When an O atom (bonded to 2 Ga and 1 Zn; 3.65 Å from the defect) at an O vacancy (charge +2; the missing O was bonded to 2 Ga and 2 Zn; nearest metals Ga at 2.2 Å, Ga at 2.4 Å, Zn at 2.5 Å, Zn at 2.8 Å and Ga at 3.4 Å) in amorphous ternary oxide containing gallium and zinc in a mole ratio of 5 to 1 is calculated with HSE06 on r²SCAN geometries (remark: such values missed their lab check; a learned potential made the glass), the C_Q(¹⁷O) is 5.59 MHz.

We ran r2SCAN on an O atom (bonded to 1 In, 1 Ga and 2 Zn at 1.86 to 2.43 Å) in amorphous phase of In-Ga-Zn-O with 1:1:2 cation stoichiometry (defect-free, quenched sample 8) (remark: such values missed their lab check; a learned potential made the glass) and found that its C_Q(¹⁷O) is 2.96 MHz and its EFG asymmetry parameter η is 0.65.

We ran LAK on r²SCAN geometries on an O atom (bonded to 3 In; 2.64 Å from the defect) at interstitial H (charge -1; as H on metal; nearest metals Zn at 1.7 Å, In at 1.8 Å, Zn at 2.8 Å, Ga at 3.1 Å and In at 3.2 Å) in amorphous phase of In-Ga-Zn-O with 3:1:1 cation stoichiometry (remark: such values missed their lab check; a learned potential made the glass; usually not the lowest form at this charge) and found that its C_Q(¹⁷O) is 5.26 MHz.

When an O atom (neighbours Ga at 1.84 Å (which has 4 O), Ga at 1.88 Å (5 O), Zn at 1.94 Å (5 O); 2.48 Å from the defect) at interstitial H (charge -1; as H on metal; nearest metals Ga at 1.7 Å, Ga at 1.8 Å, Ga at 2.7 Å, Ga at 2.9 Å and Zn at 3.2 Å) in amorphous phase of In-Ga-Zn-O with 1:4:1 cation stoichiometry is calculated with LAK on r²SCAN geometries (remark: such values missed their lab check; a learned potential made the glass; usually not the lowest form at this charge), the C_Q(¹⁷O) is 5.06 MHz and the EFG asymmetry parameter η is 0.64.